Simulation summary

anisotropic Eliashberg theory in r²SCAN run on Zr-Zn-In compound Zr₂ZnIn₃ in #65 finished: superconducting transition temperature from anisotropic Eliashberg theory in r2SCAN, including any correction for spin-orbit coupling = 0.0 K
anisotropic Eliashberg theory in r²SCAN run on neodymium zinc germanide Nd₂Zn₁₅Ge₂ in #166 finished: superconducting transition temperature from anisotropic Eliashberg theory in r2SCAN, including any correction for spin-orbit coupling = 0.3 K